Calculated properties

monoclinic HfO2 (P21/c), C on O's site next to interstitial H, charge +1, on the O site with 3 Hf at 2.04 to 2.14 Å; r²SCAN (remark: such values missed their lab check); O 1s binding energy shift relative to defect-free bulk in the initial-state approximation (single atom 3.1 Å from the defect centre) 0.17 eV; O 1s binding energy shift relative to defect-free bulk in the initial-state approximation (single atom 3.3 Å from the defect centre) 0.21 eV; O 1s binding energy shift relative to defect-free bulk in the initial-state approximation (single atom 4.2 Å from the defect centre) 0.36 eV; O 1s binding energy shift relative to defect-free bulk in the initial-state approximation (single atom 4.7 Å from the defect centre) 0.40 eV; O 1s binding energy shift relative to defect-free bulk in the initial-state approximation (single atom 5.0 Å from the defect centre) 0.33 eV
hydrogenated amorphous carbon with 36 atomic percent hydrogen (simulated as C₉₆H₅₄), one triplet O2 molecule; rev-vdW-DF2 on r²SCAN+rVV10 geometries (remark: not checked against measurements; the glass is a bond-switching model; the search can miss sites where the gas takes an electron or reacts; in some cells another electronic state may be lower); E_sol (most stable site, vs. free gas, < 0 if bound, median of 5 cells) -0.33 eV
amorphous Ga-Zn oxide (Ga:Zn = 1:5), O atom (bonded to 4 Zn; 3.94 Å from the defect) at interstitial H (charge -1; as H on metal; nearest metals Zn at 1.6 Å, Zn at 1.7 Å, Zn at 3.2 Å, Zn at 3.2 Å and Zn at 3.2 Å); HSE06 on r²SCAN geometries (remark: such values missed their lab check; a learned potential made the glass; usually not the lowest form at this charge); C_Q(¹⁷O) 2.90 MHz
amorphous multicomponent oxide with In, Ga and Zn cations in a mole ratio of 2:1:3, O atom (bonded to 1 In, 1 Ga and 2 Zn at 1.92 to 2.23 Å), quenched sample no. 1, free of defects; r²SCAN (remark: such values missed their lab check; a learned potential made the glass; the sign means little, as η is near 1); C_Q(¹⁷O) 1.96 MHz; EFG tensor asymmetry 0.93
amorphous phase of InGaZnO₄ (3 K/ps quench), Ga atom (bonded to 5 O; 2.74 Å from the defect) at interstitial H (charge +1; as a hydroxyl; nearest metals In at 2.3 Å, Zn at 2.4 Å, Zn at 2.4 Å, Ga at 2.7 Å and In at 2.8 Å); LAK on r²SCAN geometries (remark: such values missed their lab check; a learned potential made the glass; includes a lasting rearrangement of the glass); C_Q (e²qQ/h) of ⁷¹Ga -7.2 MHz
Si₃N₄ on polar-face Al₀.₂₅Ga₀.₇₅N, N atom (bonded to 3 Si at 1.73 to 1.86 Å; 3.0 Å from the defect's centre; 3.9 Å into the amorphous Si3N4 from the interface at the N face (000-1) of Al0.25Ga0.75N) at an N vacancy (charge +3; 1.8 Å into the amorphous Si3N4 from the interface at the N face (000-1) of Al0.25Ga0.75N) in a stack; HSE06 ΔSCF (remark: atoms' shifts narrowly missed their lab check; one small model of the interface); N 1s BE shift vs. the same atom without the defect 1.40 eV
a C dangling bond (backed by three Si) near the interface of SiO2 on the polar faces of 4H-SiC, 0.8 Å into the 4H-SiC from interface 2, the C face, (000-1), of 4H-SiC against SiO2, total charge 0, reaction: C• + H2O → C-OH + H; r²SCAN + transition-state theory with a kT/h prefactor (remark: one path at one site in one model; not checked against measurements); decadic logarithm of the forward rate constant in 1/s, corrected for zero-point energy, at 125 °C -13.7; decadic logarithm of the forward rate constant in 1/s, corrected for zero-point energy, at 400 °C -2.6; zero-point-corrected log10 of the reverse reaction rate in s⁻¹ at 125 °C 3.7; zero-point-corrected log10 of the reverse reaction rate in s⁻¹ at 400 °C 7.7
Sn at the Cu(111)/TiN(111) coincidence interface with Ti-terminated TiN, solute on the most compressed Cu site, one per 0.66 nm², 4:3 cell match, 30° rotation, TiN strain -2.4% and -2.4%; r²SCAN (remark: not checked against measurements; an idealized interface, with no sites tried inside the TiN); solute binding energy relative to a substitutional site in bulk Cu, negative if bound -0.02 eV